Simulation summary

transition-state theory on optB88-vdW//r2SCAN+rVV10 predicts that the reaction MoO2Br* + H2 → MoHO2* + HBr on β-Si3N4(0001) with 6.0 OH and 6.0 NH per nm², carrying the product of O-H* + MoO2Br2 → O-MoO2Br* + HBr (10 Pa gas pressure, 1.50 nm² cell) (remark: not checked against measurements; the reference surface relaxed to a lower form; the slab has a lower form) has a log10 of the net rate per site in s⁻¹, ignoring competing reactions (150 °C) of -14.9, a log10 of the net rate per site in s⁻¹, ignoring competing reactions (250 °C) of -11.7, a log10 of the net rate per site in s⁻¹, ignoring competing reactions (350 °C) of -9.5 and a log10 of the net rate per site in s⁻¹, ignoring competing reactions (450 °C) of -7.9.
transition-state theory on r2SCAN+rVV10 predicts that the reaction AlCl3 → AlCl2* + Cl* at a full inhibitor layer of aniline (bound by aniline → C6H6N* + ½ H2; 1.9 per nm²), less one molecule per cell, on bare Ru(0001) surface (10 Pa gas pressure, 1.57 nm² cell) (remark: not checked against measurements; the product can fall back, so it assumes a further step that takes 1 s; with estimated vibrations) has a log10 of the net rate per site in s⁻¹, ignoring competing reactions (150 °C) of 4.2, a log10 of the net rate per site in s⁻¹, ignoring competing reactions (250 °C) of 3.7 and a log10 of the net rate per site in s⁻¹, ignoring competing reactions (350 °C) of 3.3.
transition-state theory on r2SCAN+rVV10 gives the reaction Si2H6 → SiH2(SiH3)* + H* (opening one of the surface's Si-Si bonds) on Si(110) at 1 ML H coverage (one H on every top-layer Si) (10 Pa gas pressure, 1.25 nm² cell) (remark: this method missed its lab check on sticking probabilities; the product can fall back, so it assumes a further step that takes 1 s; with estimated vibrations) a log10 of the net rate per site in s⁻¹, ignoring competing reactions (150 °C) of -26.2, a log10 of the net rate per site in s⁻¹, ignoring competing reactions (250 °C) of -21.1, a log10 of the net rate per site in s⁻¹, ignoring competing reactions (350 °C) of -19.0 and a log10 of the net rate per site in s⁻¹, ignoring competing reactions (450 °C) of -18.0.
transition-state theory on rev-vdW-DF2//r2SCAN+rVV10 predicts that the reaction RuCp2 → C10H9Ru* + H* (by C-H scission, with the H going to the surface's N; RuCp2 = bis(cyclopentadienyl)ruthenium) at a full inhibitor layer of bis(dimethylamino)dimethylsilane (bound by SiMe2(NMe2)2 → SiC4H12N* + C2H6N*; 1.1 per nm²), less one molecule per cell, on clean (100)-oriented TiN surface (10 Pa gas pressure, 1.78 nm² cell) (remark: not checked against measurements; the product can fall back, so it assumes a further step that takes 1 s; with estimated vibrations) has a log10 of the net rate per site in s⁻¹, ignoring competing reactions (150 °C) of -11.8, a log10 of the net rate per site in s⁻¹, ignoring competing reactions (250 °C) of -11.9 and a log10 of the net rate per site in s⁻¹, ignoring competing reactions (350 °C) of -11.9.
transition-state theory on r2SCAN+rVV10 gives the reaction MoO2Cl2 → MoO2Cl* + Cl* at a full inhibitor layer of (dimethylamino)trimethylsilane (bound by SiMe3(NMe2) → SiC5H14N* + ½ H2; 2.0 per nm²), less one molecule per cell, on bare Co(0001) surface (10 Pa gas pressure, 1.47 nm² cell) (remark: not checked against measurements; an upper limit; with estimated vibrations) a log10 of the net rate per site in s⁻¹, ignoring competing reactions (250 °C) of 4.2, a log10 of the net rate per site in s⁻¹, ignoring competing reactions (400 °C) of 4.2 and a log10 of the net rate per site in s⁻¹, ignoring competing reactions (550 °C) of 4.1.
transition-state theory on r2SCAN+rVV10 gives the reaction MoO2Cl2 → MoO2Cl2* (between the inhibitors) at a full inhibitor layer of acetylacetone (enol) (bound by Hacac → C5H7O2* + ½ H2; 2.7 per nm²) on bare W(110) surface (10 Pa gas pressure, 1.48 nm² cell) (remark: not checked against measurements; from a constrained structure, not a true saddle; the top may be a constrained point on the way into the layer; with estimated vibrations) a log10 of the net rate per site in s⁻¹, ignoring competing reactions (250 °C) of 0.7, a log10 of the net rate per site in s⁻¹, ignoring competing reactions (400 °C) of 0.4 and a log10 of the net rate per site in s⁻¹, ignoring competing reactions (550 °C) of 0.3.
transition-state theory on optB88-vdW//r2SCAN+rVV10 gives the reaction O-[C4H12NSi]* + Ru(EtCp)2 → O-Ru(EtCp)* + [C4H12NSi]EtCp (Ru(EtCp)2 = bis(ethylcyclopentadienyl)ruthenium) at a full inhibitor layer of bis(dimethylamino)dimethylsilane (bound by SiMe2(NMe2)2 + H* → SiC4H12N* + C2H7N; 1.8 per nm²), less one molecule per cell, on amorphous Al2O3 with 7.2 OH per nm² (1.11 nm² cell, gas at 10 Pa) (remark: not checked against measurements; a higher saddle may lie on the way; from a constrained structure, not a true saddle; one patch of a glass that a learned potential made; the slab has a lower form; with estimated vibrations) a log10 of the net rate per site in s⁻¹, ignoring competing reactions (150 °C) of -39.9, a log10 of the net rate per site in s⁻¹, ignoring competing reactions (250 °C) of -30.1 and a log10 of the net rate per site in s⁻¹, ignoring competing reactions (350 °C) of -24.7.
transition-state theory on HSE06-D3(BJ)//r2SCAN+rVV10 gives the reaction acetone → C3H6O(CH3)* (in which the surface's Si-C bond parts, with what it took from the surface in brackets) on methylated amorphous SiO2 (a model of SiOCH), with 2.8 Si-CH3 and 1.4 OH per nm² (1.45 nm² cell, gas at 10 Pa) (remark: r2SCAN+rVV10 missed its lab check on sticking probabilities; one patch of a glass that a learned potential made; the slab may have a lower form; with estimated vibrations) a log10 of the net rate per site in s⁻¹, ignoring competing reactions (150 °C) of -28.5, a log10 of the net rate per site in s⁻¹, ignoring competing reactions (250 °C) of -23.2, a log10 of the net rate per site in s⁻¹, ignoring competing reactions (350 °C) of -19.5 and a log10 of the net rate per site in s⁻¹, ignoring competing reactions (450 °C) of -16.9.
transition-state theory on optB88-vdW//r2SCAN+rVV10 gives the reaction O-H* + Ru(EtCp)2 → O-Ru(EtCp)* + EtCpH (Ru(EtCp)2 = bis(ethylcyclopentadienyl)ruthenium) at a full inhibitor layer of acetic acid (bound by AcOH + OH* → C2H3O2* + H2O; 6.7 per nm²), less one molecule per cell, on amorphous HfO2 with 6.7 OH per 100 Å² of surface (10 Pa gas pressure, 1.19 nm² cell) (remark: not checked against measurements; a surface atom is drawn up, over an unknown barrier; an unconfirmed saddle; one patch of a glass that a learned potential made; other bonds change too; with estimated vibrations) a log10 of the net rate per site in s⁻¹, ignoring competing reactions (150 °C) of -22.0, a log10 of the net rate per site in s⁻¹, ignoring competing reactions (250 °C) of -17.2 and a log10 of the net rate per site in s⁻¹, ignoring competing reactions (350 °C) of -14.3.
transition-state theory on HSE06-D3(BJ)//r2SCAN+rVV10 gives the reaction Ru(EtCp)(dmpd) → C14H19Ru* + H* (by C-H scission; Ru(EtCp)(dmpd) = (2,4-dimethylpentadienyl)(ethylcyclopentadienyl)ruthenium) on Cu2O(100) with 5.6 bridging OH/nm² (model of native copper oxide) (10 Pa gas pressure, 1.43 nm² cell) (remark: r2SCAN+rVV10 missed its lab check on sticking probabilities; a by-product's leaving isn't counted; crowded by its periodic images; the product can fall back, so it assumes a further step that takes 1 s; with estimated vibrations) a log10 of the net rate per site in s⁻¹, ignoring competing reactions (150 °C) of -15.7, a log10 of the net rate per site in s⁻¹, ignoring competing reactions (250 °C) of -15.2, a log10 of the net rate per site in s⁻¹, ignoring competing reactions (350 °C) of -15.2 and a log10 of the net rate per site in s⁻¹, ignoring competing reactions (450 °C) of -15.1.
transition-state theory on r2SCAN+rVV10 gives the reaction EtOH → OEt* + H* (by O-H scission; EtOH = ethanol) on bare Pt(111) surface (10 Pa gas pressure, 1.07 nm² cell) (remark: this method missed its lab check on sticking probabilities; assumes that the H is carried off; its electronic state is in doubt; with estimated vibrations) a log10 of the net rate per site in s⁻¹, ignoring competing reactions (150 °C) of 1.3, a log10 of the net rate per site in s⁻¹, ignoring competing reactions (250 °C) of 1.0, a log10 of the net rate per site in s⁻¹, ignoring competing reactions (350 °C) of 0.9 and a log10 of the net rate per site in s⁻¹, ignoring competing reactions (450 °C) of 0.8.
transition-state theory on rev-vdW-DF2//r2SCAN+rVV10 gives the reaction [C5H7O2]* + Zr(NMe2)4 → NMe2* + [C5H7O2]Zr(NMe2)3* (Zr(NMe2)4 = tetrakis(dimethylamido)zirconium) at a full inhibitor layer of acetylacetone (enol) (bound by Hacac → C5H7O2* + ½ H2; 2.7 per nm²) on bare Cu(111) surface (10 Pa gas pressure, 1.48 nm² cell) (remark: not checked against measurements; a product has no bond to the surface, and might desorb; from a constrained structure, not a true saddle; the product can fall back, so it assumes a further step that takes 1 s; with estimated vibrations) a log10 of the net rate per site in s⁻¹, ignoring competing reactions (150 °C) of -5.1, a log10 of the net rate per site in s⁻¹, ignoring competing reactions (250 °C) of -5.3 and a log10 of the net rate per site in s⁻¹, ignoring competing reactions (350 °C) of -5.5.
transition-state theory on r2SCAN+rVV10 predicts that the reaction HfCl4 → HfCl3* + Cl* at a full inhibitor layer of (dimethylamino)trimethylsilane (bound by SiMe3(NMe2) → SiC5H14N* + ½ H2; 2.0 per nm²), less one molecule per cell, on bare Mo(110) surface (10 Pa gas pressure, 1.54 nm² cell) (remark: not checked against measurements; the product can fall back, so it assumes a further step that takes 1 s; with estimated vibrations) has a log10 of the net rate per site in s⁻¹, ignoring competing reactions (150 °C) of -0.1, a log10 of the net rate per site in s⁻¹, ignoring competing reactions (250 °C) of -0.1 and a log10 of the net rate per site in s⁻¹, ignoring competing reactions (350 °C) of -0.1.
transition-state theory on rev-vdW-DF2//r2SCAN+rVV10 predicts that the reaction Hf(NO3)4 → HfN3O10* + NO2* (in which further bonds part too) on bare C54-phase TiSi2(001) (10 Pa gas pressure, 1.57 nm² cell) (remark: this method missed its lab check on sticking probabilities; a lower, reacted state exists; a structure isn't fully relaxed; an upper limit; includes a rearrangement of the surface; its electronic state is in doubt; no saddle was found; other bonds change too; the slab has a lower form) has a log10 of the net rate per site in s⁻¹, ignoring competing reactions (150 °C) of 4.1, a log10 of the net rate per site in s⁻¹, ignoring competing reactions (250 °C) of 4.0, a log10 of the net rate per site in s⁻¹, ignoring competing reactions (350 °C) of 4.0 and a log10 of the net rate per site in s⁻¹, ignoring competing reactions (450 °C) of 4.0.
transition-state theory on HSE06-D3(BJ)//r2SCAN+rVV10 gives the reaction N-H* + SiH3Cl → N-SiH3* + HCl on amorphous Si2N2O with 1.7 NH2, 3.4 OH and 3.4 NH per nm² (1.18 nm² cell, gas at 10 Pa) (remark: r2SCAN+rVV10 missed its lab check on sticking probabilities; its edge-sharing tetrahedra may be unusually reactive; one patch of a glass that a learned potential made; the adsorbed by-product has given its proton to another atom; the saddle may be that of another motion; the slab has a lower form) a log10 of the net rate per site in s⁻¹, ignoring competing reactions (150 °C) of -2.6, a log10 of the net rate per site in s⁻¹, ignoring competing reactions (250 °C) of -2.1, a log10 of the net rate per site in s⁻¹, ignoring competing reactions (350 °C) of -1.8 and a log10 of the net rate per site in s⁻¹, ignoring competing reactions (450 °C) of -1.6.
transition-state theory on optB88-vdW//r2SCAN+rVV10 gives the reaction SiH4 → SiH3* + H* (opening one of the surface's Si-Ge bonds) on Cl-terminated Si0.5Ge0.5(100)-(2×1) (one Cl per dimer atom) (10 Pa gas pressure, 1.22 nm² cell) (remark: r2SCAN+rVV10 missed its lab check on sticking probabilities; one random arrangement of the alloy; the product can fall back, so it assumes a further step that takes 1 s; with estimated vibrations) a log10 of the net rate per site in s⁻¹, ignoring competing reactions (150 °C) of -18.7, a log10 of the net rate per site in s⁻¹, ignoring competing reactions (250 °C) of -16.0, a log10 of the net rate per site in s⁻¹, ignoring competing reactions (350 °C) of -15.3 and a log10 of the net rate per site in s⁻¹, ignoring competing reactions (450 °C) of -14.9.